Computed values

formula & symmetry & system & method & copper interstitial migration energy along the most favorable pathway (HSE06) [eV] \\
\hline
BaTcO3 & P63/mmc & ion: Cu, by: interstitial, directions: 1 & a search for hops corrected in HSE06 (with a learned potential, which alone relaxed some or all structures) & 2.79 \\
cubic nickel orthovanadate & P4$_{3}$32 & ion: Cu, by: interstitial, directions: 1 & HSE06 (on a learned potential's structures, which DFT didn't relax again where its forces were small, with any size correction from that potential's own relaxations, and in HSE06's lattice) & 2.67 \\
hexagonal silicon carbide & P-6m2 & ion: Cu, by: interstitial, directions: 1 & HSE06 (on a learned potential's structures, which DFT didn't relax again where its forces were small, with any size correction from that potential's own relaxations, and in HSE06's lattice) & 0.99 \\